Simulation summary

Calculations on Fe6IrGe [R-3m] with r2SCAN yield an electric field gradient Vzz at Ir of -3.09 ×10²¹ V/m², a quadrupole asymmetry parameter for iridium of 0.00, an abs(CQ) for Ir of 60.9 MHz and a highest ν_NQR(Ir) of 30.4 MHz. With r2SCAN, we obtain for Hf3Ni2PtZn3 [P-62m] an electric field gradient Vzz at Pt of 13.0 ×10²¹ V/m² and a quadrupole asymmetry parameter for platinum of 0.00. Calculations on Ca2PtCu2 [Immm] with r2SCAN yield an electric field gradient Vzz at Pt of -25.1 ×10²¹ V/m² and a quadrupole asymmetry parameter for platinum of 0.29. With r2SCAN+rVV10, we obtain for Rb2AuSbS4 [Pbcm] an electric field gradient Vzz at Au of -55.7 ×10²¹ V/m², a quadrupole asymmetry parameter for gold of 0.04, an abs(CQ) for Au of 737 MHz and a highest ν_NQR(Au) of 369 MHz. With r2SCAN, we obtain for K4IrO5 [I4] an electric field gradient Vzz at Ir of 60.7 ×10²¹ V/m² and a quadrupole asymmetry parameter for iridium of 0.00. Calculations on Pd3PtAu2 [P4/mmm] with r2SCAN yield an electric field gradient Vzz at Pt of 0.40 ×10²¹ V/m², a quadrupole asymmetry parameter for platinum of 0.00, an electric field gradient Vzz at Au of 0.44 ×10²¹ V/m², a quadrupole asymmetry parameter for gold of 0.00, an abs(CQ) for Au of 5.88 MHz and a highest ν_NQR(Au) of 2.94 MHz. Calculations on NaAuBr4·2H2O [Pnma] with r2SCAN+rVV10 yield an electric field gradient Vzz at Au of -2.07 ×10²¹ V/m² and a quadrupole asymmetry parameter for gold of 0.40. Calculations on NaLiIrCl6 [P-31c] with r2SCAN yield an electric field gradient Vzz at Ir of 28.0 ×10²¹ V/m². With r2SCAN, we obtain for Ba3PtAg [Cmmm] an electric field gradient Vzz at Pt of -9.13 ×10²¹ V/m² and a quadrupole asymmetry parameter for platinum of 0.98. With r2SCAN, we obtain for YPd2Au [P4/mmm] an electric field gradient Vzz at Au of -14.8 ×10²¹ V/m², a quadrupole asymmetry parameter for gold of 0.00, an abs(CQ) for Au of 196 MHz and a highest ν_NQR(Au) of 97.9 MHz. Calculations on CaZrIr4Si4 [P4/mmm] with r2SCAN yield an electric field gradient Vzz at Ir of -2.06 ×10²¹ V/m², a quadrupole asymmetry parameter for iridium of 1, an abs(CQ) for Ir of 40.7 MHz and a highest ν_NQR(Ir) of 23.5 MHz. With r2SCAN, we obtain for RaIrF6 [R-3] an electric field gradient Vzz at Ir of -42.8 ×10²¹ V/m², a quadrupole asymmetry parameter for iridium of 0.12, an abs(CQ) for Ir of 844 MHz and a highest ν_NQR(Ir) of 423 MHz. With r2SCAN, we obtain for Rb2BaOsO4 [I-4] an electric field gradient Vzz at Os of 31.4 ×10²¹ V/m² and a quadrupole asymmetry parameter for osmium of 0.00. Calculations on Pd3Ag2Au [P2_1/m] with r2SCAN yield an electric field gradient Vzz at Au of -3.95 ×10²¹ V/m², a quadrupole asymmetry parameter for gold of 0.41, an abs(CQ) for Au of 52.3 MHz and a highest ν_NQR(Au) of 26.9 MHz. Calculations on Ta2Nb5Ir [I4/mmm] with r2SCAN yield an electric field gradient Vzz at Ir of 9.00 ×10²¹ V/m² and a quadrupole asymmetry parameter for iridium of 0.00. With r2SCAN, we obtain for Ru5IrGa6 [Immm] an electric field gradient Vzz at Ir of -1.68 ×10²¹ V/m², a quadrupole asymmetry parameter for iridium of 0.84, an abs(CQ) for Ir of 33.2 MHz and a highest ν_NQR(Ir) of 18.4 MHz. Calculations on Sc4RhPt2Zn [R-3m] with r2SCAN yield an electric field gradient Vzz at Pt of -0.38 ×10²¹ V/m² and a quadrupole asymmetry parameter for platinum of 0.00. Calculations on W2Pd3Pt [Pmm2] with r2SCAN yield an electric field gradient Vzz at Pt of -3.86 ×10²¹ V/m² and a quadrupole asymmetry parameter for platinum of 0.81. With r2SCAN+rVV10, we obtain for K2HgHCl5 [Cmc2_1] an electric field gradient Vzz at Hg of -34.7 ×10²¹ V/m², a quadrupole asymmetry parameter for mercury of 0.20, an abs(CQ) for Hg of 325 MHz and a highest ν_NQR(Hg) of 164 MHz. Calculations on Ni2Pd3Au [P4/mmm] with r2SCAN yield an electric field gradient Vzz at Au of 2.60 ×10²¹ V/m² and a quadrupole asymmetry parameter for gold of 0.00. With r2SCAN, we obtain for LaAu4In2 [I4/mmm] an electric field gradient Vzz at La of -0.28 ×10²¹ V/m², an abs(CQ) for La of 1.41 MHz, a highest ν_NQR(La) of 0.301 MHz, an electric field gradient Vzz at Au of 2.20 ×10²¹ V/m² and a quadrupole asymmetry parameter for gold of 0.14. With r2SCAN, we obtain for Fe4Au [I4/m] an electric field gradient Vzz at Au of 16.6 ×10²¹ V/m², a quadrupole asymmetry parameter for gold of 0.00, an abs(CQ) for Au of 219 MHz and a highest ν_NQR(Au) of 110 MHz. Calculations on La3Mg2Pt3 [P63/mcm] with r2SCAN yield an electric field gradient Vzz at Pt of 29.2 ×10²¹ V/m² and a quadrupole asymmetry parameter for platinum of 0.10. With r2SCAN, we obtain for IrSiS [P2_1/c] an electric field gradient Vzz at Ir of 15.8 ×10²¹ V/m², a quadrupole asymmetry parameter for iridium of 0.29, an abs(CQ) for Ir of 312 MHz and a highest ν_NQR(Ir) of 158 MHz.